{"compound": "pair of neutral H and Te atoms in vacuum", "system": "lowest electronic state found, relative to the separated-atom limit", "method": "scalar-relativistic ωB97M-V", "remark": "not checked against measurements", "interaction energy (1.2 Å apart) [eV]": 0.794, "interaction energy (1.3 Å apart) [eV]": -1.055, "interaction energy (1.4 Å apart) [eV]": -2.134}